Calculated properties

| Crystal | Case | Theory | Remark | Vertical +1 → 0 trap level referenced to the VBM of 4H-SiC [eV] | Franck-Condon shift in the final state of the +1 → 0 charge transition [eV] | ΔQ between the relaxed geometries of charge states +1 and 0 [amu^½ Å] |
|---|---|---|---|---|---|---|
| oxygen vacancy near the interface between nitrided SiO$_{2}$ and the polar faces of 4H-SiC | interface 1: nitrided SiO$_{2}$/4H-SiC(0001), Si face, depth into amorphous SiO$_{2}$: 0.9 Å, site coordination: 2 Si | HSE06 hybrid DFT | one site in one model; a metastable level; this method missed its lab check; includes rebonding | 1.35 | 1.31 | 2.7 |